Calculated properties

At the r²SCAN+D3(BJ) level, monoclinic Zr₂TaS₅Te (space group Cm) (under biaxial strain of +0.5% in the (001) plane) shows a density of states N(E) averaged over approximately EF ± 0.2 eV of 0.384 states/eV per atom, a strain energy per atom of 0.510 meV per atom and a ⟨σ∥⟩ (tension positive) of 0.718 GPa.